Relaxed structures from a DFT study of interstitial Be at the threading screw (c-type) dislocation in GaN (P63mc)

They can include metastable forms and reference structures, such as a clean host or a free molecule. Learned potentials proposed many of the starting structures, and made any amorphous part.

The defect in the dipole's cell (BeGa336N336), relaxed in r2SCAN:
673
Lattice="17.5781 -19.2567 2.5678 20.6375 19.2567 -2.5087 0 0 10.3674" pbc="T T T"
N 15.394 13.298 -1.384
N 16.962 10.539 -1.33
N 23.312 10.561 -1.296
N 24.91 13.315 -1.292
N 20.141 10.549 -1.236
N 18.573 13.295 -1.19
N 21.741 13.316 -1.162
N 20.168 16.067 -0.96
N 23.326 16.081 -0.999
Ga 13.737 8.715 -0.907
Ga 26.516 8.712 -0.873
Ga 15.344 11.457 -0.791
Ga 16.926 8.71 -0.672
Ga 23.313 8.731 -0.651
Ga 24.93 11.465 -0.727
Ga 15.322 5.961 -0.647
Ga 24.89 5.997 -0.638
Ga 20.12 8.72 -0.584
Ga 18.539 11.451 -0.612
Ga 21.732 11.467 -0.592
Ga 16.965 14.178 -0.569
Ga 18.512 5.972 -0.492
Ga 21.699 5.986 -0.487
Ga 20.149 14.202 -0.463
Ga 23.339 14.212 -0.512
Ga 16.919 3.219 -0.313
Ga 20.098 3.231 -0.257
N 4.282 3.251 -0.268
Ga 23.27 3.251 -0.315
Ga 18.577 16.94 -0.258
Ga 21.745 16.957 -0.237
N 33.017 3.25 -0.135
Ga 12.191 0.459 0.022
Ga 15.361 0.465 -0.003
Ga 18.532 0.47 0.016
Ga 21.692 0.484 0.034
Ga 24.829 0.508 0.025
N 7.511 3.243 0.05
N 9.272 0.389 0.229
Ga 2.675 2.29 0.212
Ga 5.851 2.29 0.341
Ga 34.59 2.253 0.328
Ga 23.361 -2.259 0.396
Ga 31.592 2.152 0.407
N 28.285 -3.117 0.528
Ga 13.814 -2.294 0.479
N 29.857 3.048 0.522
N 31.224 5.902 0.459
N 9.054 5.97 0.501
Ga 26.562 -2.224 0.629
N 10.615 8.73 0.701
N 29.656 8.694 0.734
Ga 24.974 -5 0.794
N 8.954 -3.164 0.771
N 10.738 3.228 0.809
Ga 32.906 5.003 0.793
N 7.437 -5.946 0.917
Ga 12.239 -5.041 0.901
Ga 10.634 -2.255 0.934
Ga 9.056 2.39 0.87
Ga 7.401 5.044 0.866
N 28.079 5.89 0.954
N 12.211 5.964 0.978
N 13.779 8.719 1.048
Ga 10.649 -7.794 1.133
Ga 26.569 -7.753 1.088
N 26.491 8.703 1.082
Ga 28.161 -4.958 1.208
N 31.449 -3.182 1.168
Ga 8.984 7.798 1.151
N 15.382 11.459 1.163
N 24.906 11.482 1.229
N 5.833 -3.179 1.31
Ga 29.716 4.856 1.273
N 15.348 5.936 1.31
N 24.854 5.989 1.314
N 16.946 8.702 1.282
N 23.292 8.733 1.302
N 18.548 11.468 1.341
Ga 9.068 -5.002 1.358
N 13.778 3.147 1.446
Ga 10.576 5.037 1.393
N 20.117 8.716 1.368
N 21.721 11.483 1.361
N 16.982 14.223 1.384
N 23.322 14.244 1.443
Ga 7.481 -7.791 1.498
Ga 29.734 -7.766 1.458
N 34.603 -3.223 1.508
N 26.341 3.257 1.461
N 18.517 5.947 1.461
N 21.684 5.967 1.466
Ga 12.153 7.806 1.544
Ga 28.122 7.751 1.541
N 20.148 14.234 1.49
Ga 29.853 -2.184 1.592
N 16.93 3.176 1.642
N 23.205 3.221 1.636
Ga 31.346 -5.036 1.699
N 7.179 -0.384 1.654
N 27.669 0.857 1.663
Ga 29.503 1.402 1.696
N 20.083 3.195 1.696
Ga 26.529 10.545 1.719
Ga 13.745 10.559 1.656
N 18.57 16.989 1.697
N 21.738 16.998 1.718
Ga 5.889 -5.044 1.782
N 33.209 -0.494 1.789
N 1.097 -0.42 1.832
N 4.203 -0.399 1.793
Ga 15.328 7.798 1.85
Ga 15.362 13.276 1.849
Ga 7.412 -2.263 1.883
N 36.214 -0.436 1.883
Ga 13.732 5.038 1.877
Ga 26.47 5.086 1.876
Ga 24.906 7.83 1.869
Ga 16.939 10.541 1.901
Ga 23.327 10.567 1.935
Ga 24.94 13.307 1.936
N 30.181 -0.325 2.036
N 12.238 0.292 1.977
N 15.386 0.397 1.953
N 18.542 0.422 1.971
N 21.697 0.436 1.99
N 24.828 0.438 1.981
Ga 18.521 7.803 2.01
Ga 21.713 7.82 2.018
Ga 20.132 10.554 1.996
Ga 18.549 13.289 2.043
Ga 33.005 -2.356 2.142
Ga 12.213 2.222 2.057
Ga 16.918 5.051 2.11
Ga 23.286 5.087 2.115
Ga 21.742 13.303 2.069
N 18.666 -16.014 2.222
Ga 4.277 -2.287 2.18
N 2.658 2.352 2.168
Ga 20.103 5.064 2.182
Ga 23.344 16.05 2.23
N 15.495 -16.02 2.253
N 16.993 -2.342 2.28
N 20.178 -2.327 2.269
Ga 8.815 0.343 2.3
Be 27.254 2.232 2.288
Ga 15.348 2.29 2.326
Ga 24.759 2.34 2.311
N 34.527 2.325 2.289
N 5.828 2.381 2.29
Ga 20.151 16.038 2.271
N 13.822 -2.369 2.431
N 23.372 -2.317 2.354
N 31.463 2.158 2.356
Ga 18.509 2.303 2.411
Ga 21.659 2.316 2.421
N 17.028 -13.284 2.474
N 20.233 -13.274 2.493
N 18.599 -5.076 2.484
N 21.797 -5.061 2.537
N 13.816 -13.293 2.614
N 18.615 -10.546 2.591
N 17.005 -7.82 2.62
N 20.209 -7.804 2.612
N 15.405 -5.093 2.579
N 26.608 -2.276 2.597
Ga 34.672 0.429 2.646
Ga 2.653 0.463 2.574
Ga 5.745 0.474 2.574
Ga 37.752 0.453 2.643
N 23.438 -13.273 2.682
N 15.407 -10.56 2.664
N 21.822 -10.534 2.676
N 25 -5.025 2.749
Ga 16.97 -0.459 2.706
Ga 20.126 -0.448 2.716
Ga 26.469 -0.354 2.741
Ga 31.819 0.365 2.723
Ga 17.086 -16.976 2.77
N 13.802 -7.837 2.784
N 23.412 -7.784 2.757
Ga 13.827 -0.466 2.754
Ga 23.28 -0.432 2.753
N 8.971 2.269 2.824
N 32.845 5.04 2.754
N 7.43 5.07 2.82
N 12.189 -10.572 2.894
N 25.019 -10.529 2.915
N 12.225 -5.108 2.854
N 10.677 -2.431 2.894
Ga 18.632 -14.216 3.035
N 26.599 -7.77 3.044
Ga 18.592 -3.208 2.981
Ga 21.773 -3.191 3.023
Ga 4.23 3.221 2.961
Ga 15.448 -14.227 3.084
Ga 21.811 -14.211 3.132
N 10.605 -7.797 3.091
Ga 15.426 -3.223 3.065
Ga 10.714 -0.545 3.107
Ga 32.887 3.153 3.138
N 9.031 7.784 3.109
Ga 17.025 -11.472 3.216
Ga 20.211 -11.458 3.227
Ga 18.612 -8.713 3.247
Ga 17.016 -5.97 3.199
Ga 20.197 -5.952 3.182
N 28.187 -5.022 3.164
Ga 24.977 -3.136 3.193
Ga 15.427 -8.732 3.328
Ga 21.798 -8.696 3.319
Ga 23.384 -5.926 3.316
N 9.013 -5.009 3.319
Ga 7.39 3.188 3.263
N 29.59 4.971 3.253
Ga 13.834 -11.483 3.361
Ga 23.391 -11.453 3.396
N 29.778 -7.767 3.415
Ga 13.844 -5.995 3.376
Ga 12.295 -3.257 3.36
N 10.622 4.981 3.355
Ga 24.975 -8.69 3.54
N 7.438 -7.777 3.456
N 29.88 -2.454 3.525
N 12.195 7.769 3.502
N 28.054 7.788 3.503
Ga 12.232 -8.737 3.557
Ga 26.55 -5.922 3.617
N 13.78 10.55 3.612
Ga 10.644 -11.525 3.665
Ga 10.654 -5.958 3.72
N 31.41 -5.059 3.65
N 5.856 -4.994 3.741
Ga 28.161 -3.187 3.726
Ga 8.98 5.942 3.726
Ga 31.268 5.882 3.67
N 26.487 10.555 3.675
N 7.441 -2.18 3.843
N 13.778 4.994 3.834
N 26.403 5.079 3.837
N 15.36 7.778 3.805
N 24.871 7.822 3.824
N 15.374 13.32 3.802
Ga 9.064 -8.728 3.897
Ga 28.144 -8.687 3.877
N 27.679 2.26 3.881
Ga 10.567 8.723 3.929
N 16.955 10.549 3.854
N 20.133 10.558 3.948
N 23.307 10.57 3.889
N 24.905 13.32 3.892
Ga 29.737 -5.933 4.047
Ga 9.085 -3.182 3.976
Ga 29.794 -0.577 3.999
N 12.229 2.175 4.003
Ga 10.56 3.146 4.001
N 18.532 7.791 3.963
N 21.703 7.806 3.971
Ga 29.702 8.693 3.959
N 18.555 13.315 3.995
N 21.731 13.324 4.022
Ga 7.485 -5.95 4.144
N 32.99 -2.27 4.1
N 4.275 -2.238 4.136
Ga 29.166 3.347 4.067
N 16.939 5.02 4.065
N 20.102 5.036 4.135
N 23.261 5.053 4.071
Ga 12.142 5.948 4.205
Ga 28.047 6.005 4.193
N 20.141 16.08 4.225
N 23.315 16.085 4.185
N 15.353 2.246 4.279
N 24.736 2.286 4.269
Ga 13.736 8.719 4.276
Ga 26.506 8.729 4.31
Ga 31.366 -3.267 4.41
N 18.51 2.265 4.365
N 21.65 2.277 4.374
Ga 15.337 11.471 4.392
Ga 5.912 -3.187 4.536
N 2.68 0.504 4.526
N 5.871 0.538 4.506
Ga 15.32 5.963 4.537
Ga 16.922 8.717 4.511
Ga 23.305 8.741 4.534
Ga 24.926 11.471 4.457
N 34.553 0.475 4.603
N 37.722 0.492 4.595
Ga 24.862 6.021 4.551
Ga 20.114 8.727 4.6
Ga 18.531 11.464 4.571
Ga 21.726 11.474 4.593
Ga 16.944 14.209 4.61
N 17.063 -16.919 4.727
Ga 34.54 -3.23 4.737
N 13.761 -0.519 4.709
N 16.947 -0.498 4.66
N 20.116 -0.487 4.669
N 23.264 -0.479 4.706
N 26.359 -0.464 4.719
N 31.389 0.436 4.671
Ga 13.72 3.207 4.669
Ga 26.288 3.307 4.674
Ga 18.507 5.976 4.691
Ga 21.688 5.993 4.696
Ga 20.138 14.212 4.721
Ga 23.334 14.216 4.672
N 18.578 -3.234 4.936
Ga 7.52 -0.409 4.895
Ga 27.983 0.487 4.922
N 4.273 3.25 4.917
Ga 16.913 3.22 4.871
Ga 20.079 3.234 4.931
Ga 23.218 3.259 4.89
Ga 18.545 16.953 4.929
Ga 21.731 16.96 4.947
N 15.424 -14.18 5.04
N 18.625 -14.168 4.99
N 15.377 -3.246 5.021
N 21.78 -3.222 4.98
Ga 4.286 -0.453 5.03
N 21.818 -14.158 5.086
N 20.202 -5.963 5.136
Ga 1.098 -0.465 5.067
Ga 32.966 -0.513 5.108
Ga 36.142 -0.48 5.126
N 10.466 -0.415 5.085
N 32.805 3.198 5.106
N 17.012 -11.443 5.17
N 20.217 -11.43 5.18
N 18.608 -8.704 5.2
N 16.995 -5.977 5.153
N 24.996 -3.202 5.156
Ga 12.189 0.46 5.206
Ga 15.36 0.465 5.182
Ga 18.529 0.47 5.201
Ga 21.688 0.484 5.221
Ga 24.826 0.518 5.203
N 7.508 3.242 5.234
N 13.802 -11.465 5.317
N 15.4 -8.72 5.282
N 21.816 -8.694 5.274
N 13.787 -5.985 5.332
N 23.413 -5.95 5.273
N 12.16 -3.225 5.323
N 23.418 -11.434 5.351
N 9.269 0.388 5.414
Ga 2.661 2.291 5.396
Ga 15.47 -16.057 5.49
Ga 18.644 -16.043 5.455
N 12.192 -8.736 5.515
N 25.018 -8.696 5.498
Ga 16.986 -2.292 5.509
Ga 20.168 -2.282 5.498
Ga 5.846 2.291 5.525
Ga 34.481 2.262 5.495
N 10.594 -11.518 5.625
N 26.618 -5.927 5.579
Ga 23.354 -2.262 5.58
N 31.197 5.927 5.629
Ga 17.027 -13.302 5.704
Ga 20.21 -13.287 5.722
N 10.589 -5.96 5.679
Ga 18.597 -5.041 5.714
N 28.24 -3.129 5.695
Ga 13.812 -2.294 5.663
Ga 31.237 2.226 5.737
N 9.053 5.969 5.685
Ga 13.833 -13.329 5.839
Ga 18.611 -10.544 5.822
N 28.194 -8.703 5.835
Ga 20.2 -7.785 5.843
Ga 15.414 -5.053 5.809
Ga 21.784 -5.026 5.768
Ga 26.537 -2.226 5.813
Ga 23.388 -13.288 5.909
Ga 15.421 -10.563 5.893
Ga 21.798 -10.532 5.906
N 9.019 -8.729 5.854
Ga 17.011 -7.801 5.851
N 29.504 3.177 5.893
N 10.616 8.729 5.885
N 29.647 8.704 5.917
Ga 13.824 -7.815 6.013
Ga 23.388 -7.771 5.986
N 29.782 -5.923 6.005
Ga 24.969 -4.999 5.977
N 8.952 -3.164 5.955
N 10.737 3.227 5.993
Ga 7.4 5.044 6.05
Ga 32.865 5.004 5.971
Ga 12.228 -10.584 6.116
Ga 24.981 -10.533 6.144
N 7.436 -5.946 6.101
Ga 12.238 -5.042 6.085
Ga 10.633 -2.256 6.118
Ga 9.054 2.389 6.054
N 28.04 5.95 6.143
N 12.211 5.963 6.162
N 13.781 8.717 6.232
Ga 10.649 -7.796 6.317
Ga 26.566 -7.754 6.272
Ga 8.985 7.798 6.335
N 26.477 8.719 6.266
N 15.383 11.458 6.345
Ga 28.145 -4.958 6.389
N 31.367 -3.133 6.353
N 24.902 11.486 6.412
Ga 9.067 -5.003 6.542
N 5.829 -3.178 6.494
Ga 29.692 5.015 6.526
N 15.35 5.934 6.493
N 24.864 5.966 6.502
N 16.947 8.699 6.465
N 23.295 8.724 6.487
N 18.551 11.462 6.523
N 21.723 11.478 6.545
Ga 29.731 -7.761 6.64
N 13.78 3.147 6.63
N 26.394 3.199 6.592
Ga 10.576 5.036 6.577
N 18.521 5.944 6.645
N 21.694 5.956 6.65
N 20.12 8.711 6.552
N 16.992 14.214 6.562
N 23.324 14.244 6.626
Ga 7.481 -7.789 6.682
N 34.543 -3.174 6.692
Ga 12.153 7.804 6.727
Ga 28.104 7.792 6.748
N 20.153 14.231 6.673
Ga 29.726 -2.164 6.761
N 7.174 -0.384 6.838
N 16.938 3.174 6.827
N 23.269 3.195 6.843
Ga 13.748 10.556 6.84
Ga 31.321 -5.01 6.878
N 28.2 0.369 6.901
N 20.104 3.189 6.884
Ga 26.522 10.555 6.907
N 18.587 16.985 6.88
N 21.747 16.996 6.9
Ga 5.887 -5.043 6.966
N 1.064 -0.416 7.018
N 4.191 -0.398 6.978
N 32.941 -0.395 7.05
Ga 15.329 7.796 7.034
Ga 15.369 13.274 7.03
Ga 7.409 -2.263 7.067
N 36.12 -0.418 7.077
N 15.391 0.396 7.137
Ga 28.012 2.291 7.073
Ga 13.733 5.037 7.061
Ga 26.482 5.069 7.065
Ga 24.909 7.819 7.058
Ga 16.941 10.538 7.084
Ga 23.329 10.561 7.12
Ga 24.94 13.309 7.121
N 12.24 0.292 7.161
N 18.555 0.421 7.156
N 21.731 0.431 7.175
N 24.928 0.43 7.164
Ga 12.215 2.221 7.241
Ga 18.523 7.8 7.194
Ga 21.716 7.812 7.203
Ga 20.135 10.548 7.179
Ga 18.557 13.281 7.224
Ga 32.927 -2.308 7.337
N 29.509 -0.249 7.266
Ga 16.921 5.05 7.295
Ga 23.295 5.071 7.305
Ga 21.746 13.299 7.252
N 15.43 -16.028 7.444
N 18.642 -16.017 7.409
Ga 4.27 -2.286 7.364
N 34.496 2.344 7.448
N 2.649 2.352 7.35
Ga 20.109 5.06 7.368
Ga 23.35 16.049 7.413
N 16.997 -2.342 7.464
N 20.185 -2.326 7.453
N 23.391 -2.318 7.539
Ga 8.811 0.341 7.484
Ga 15.353 2.289 7.511
Ga 24.871 2.323 7.534
N 5.823 2.38 7.473
Ga 20.164 16.034 7.454
N 13.824 -2.369 7.614
Ga 18.522 2.302 7.597
Ga 21.694 2.312 7.607
N 17.014 -13.29 7.658
N 20.227 -13.277 7.677
N 18.6 -5.075 7.667
N 21.801 -5.059 7.722
N 31.276 2.416 7.745
N 13.791 -13.308 7.795
N 15.4 -10.566 7.847
N 18.612 -10.548 7.775
N 17.004 -7.821 7.804
N 20.209 -7.805 7.796
N 15.406 -5.092 7.762
N 26.629 -2.339 7.788
Ga 34.545 0.449 7.83
Ga 2.635 0.463 7.756
Ga 5.737 0.474 7.757
Ga 31.406 0.529 7.804
Ga 37.703 0.453 7.822
N 23.436 -13.274 7.866
N 21.82 -10.535 7.86
N 23.411 -7.787 7.94
N 25.002 -5.036 7.933
Ga 13.83 -0.466 7.937
Ga 16.978 -0.458 7.889
Ga 20.145 -0.447 7.9
Ga 23.327 -0.43 7.933
Ga 26.525 -0.435 7.941
N 32.855 5.09 7.923
Ga 17.048 -16.973 7.952
N 13.803 -7.836 7.967
N 12.226 -5.107 8.037
N 8.969 2.268 8.007
N 7.429 5.069 8.003
N 12.187 -10.568 8.074
N 25.019 -10.528 8.1
N 10.678 -2.431 8.077
Ga 4.226 3.219 8.143
Ga 18.623 -14.217 8.219
N 26.603 -7.767 8.229
Ga 15.429 -3.222 8.248
Ga 18.596 -3.206 8.165
Ga 21.783 -3.187 8.207
Ga 15.429 -14.231 8.27
Ga 21.807 -14.211 8.316
N 10.605 -7.795 8.274
Ga 10.714 -0.544 8.289
Ga 32.941 3.206 8.293
N 9.031 7.784 8.293
Ga 17.02 -11.475 8.4
Ga 20.209 -11.46 8.41
Ga 18.612 -8.714 8.431
Ga 17.017 -5.97 8.382
Ga 20.199 -5.951 8.366
N 28.209 -5.018 8.353
Ga 24.988 -3.155 8.39
Ga 7.388 3.188 8.446
Ga 13.826 -11.488 8.544
Ga 15.426 -8.734 8.511
Ga 21.797 -8.698 8.503
Ga 23.385 -5.93 8.5
N 9.014 -5.008 8.503
Ga 12.297 -3.256 8.543
N 10.622 4.98 8.538
N 29.627 5.005 8.466
Ga 23.39 -11.452 8.58
N 7.435 -7.773 8.639
N 29.782 -7.77 8.598
Ga 13.845 -5.994 8.559
Ga 12.233 -8.733 8.741
Ga 24.977 -8.688 8.724
N 29.939 -2.385 8.728
N 12.195 7.767 8.686
N 28.061 7.769 8.702
Ga 10.642 -11.501 8.848
Ga 26.561 -5.918 8.802
N 31.415 -5.054 8.829
N 13.783 10.544 8.796
Ga 10.655 -5.956 8.904
N 5.856 -4.993 8.924
Ga 28.213 -3.19 8.931
Ga 8.979 5.942 8.909
Ga 31.29 5.913 8.867
N 26.489 10.547 8.862
N 7.443 -2.18 9.026
N 27.91 2.313 9.005
Ga 29.677 3.15 8.999
N 13.779 4.993 9.018
N 26.428 5.047 9.013
N 15.361 7.774 8.989
N 24.879 7.808 9.008
Ga 9.063 -8.719 9.082
Ga 28.147 -8.688 9.061
N 18.536 7.786 9.147
Ga 10.567 8.722 9.112
Ga 29.702 8.692 9.144
Ga 29.75 -5.94 9.234
Ga 9.087 -3.181 9.159
N 12.23 2.175 9.187
Ga 10.56 3.146 9.185
N 16.941 5.018 9.249
N 21.709 7.799 9.155
Ga 7.485 -5.948 9.328
N 33.034 -2.295 9.277
N 4.28 -2.238 9.319
N 20.109 5.034 9.32
N 23.274 5.049 9.255
Ga 29.697 -0.573 9.355
Ga 12.142 5.946 9.389
Ga 28.097 5.941 9.366
N 15.357 2.246 9.463
N 18.52 2.266 9.549
N 24.837 2.291 9.478
Ga 31.401 -3.269 9.599
N 21.679 2.277 9.555
Ga 5.915 -3.187 9.72
N 31.427 0.393 9.75
N 2.689 0.504 9.707
N 5.876 0.539 9.688
N 16.949 -0.497 9.843
N 34.587 0.486 9.769
N 37.74 0.493 9.771
N 17.047 -16.918 9.905
Ga 34.57 -3.251 9.922
N 13.762 -0.519 9.892
N 20.119 -0.485 9.851
N 23.264 -0.478 9.88
N 26.338 -0.504 9.881
Ga 13.722 3.206 9.853
Ga 26.47 3.266 9.873
N 18.581 -3.232 10.119
Ga 7.524 -0.408 10.077
Ga 27.856 0.617 10.138
N 15.421 -14.178 10.225
N 18.622 -14.17 10.173
N 15.379 -3.245 10.204
N 21.785 -3.22 10.163
Ga 1.109 -0.467 10.246
Ga 4.292 -0.454 10.212
Ga 33.005 -0.545 10.213
N 21.816 -14.159 10.269
N 16.997 -5.975 10.336
N 20.204 -5.962 10.32
Ga 36.162 -0.483 10.298
N 10.467 -0.414 10.267
N 17.013 -11.442 10.353
N 20.217 -11.431 10.363
N 18.609 -8.703 10.384
N 25.007 -3.204 10.35
N 13.808 -11.45 10.498
N 23.418 -11.435 10.534
N 15.403 -8.714 10.465
N 21.817 -8.694 10.457
N 13.789 -5.982 10.515
N 23.416 -5.95 10.457
N 12.161 -3.224 10.506
Ga 18.636 -16.046 10.636
Ga 15.463 -16.058 10.665
N 12.195 -8.727 10.698
N 25.02 -8.695 10.681
Ga 16.988 -2.291 10.693
Ga 20.172 -2.28 10.68
N 10.603 -11.493 10.808
N 26.628 -5.922 10.762
Ga 17.027 -13.302 10.887
Ga 20.209 -13.289 10.906
N 10.59 -5.959 10.863
Ga 18.599 -5.039 10.897
Ga 13.842 -13.309 11.023
Ga 18.612 -10.543 11.005
N 9.019 -8.727 11.038
N 28.196 -8.704 11.019
Ga 17.014 -7.798 11.034
Ga 20.201 -7.785 11.026
Ga 15.415 -5.051 10.992
Ga 21.787 -5.025 10.951
Ga 23.387 -13.288 11.092
Ga 15.426 -10.556 11.077
Ga 21.798 -10.532 11.089
Ga 13.827 -7.811 11.197
Ga 23.389 -7.771 11.17
N 29.795 -5.929 11.192
Ga 12.235 -10.571 11.303
Ga 24.981 -10.532 11.327
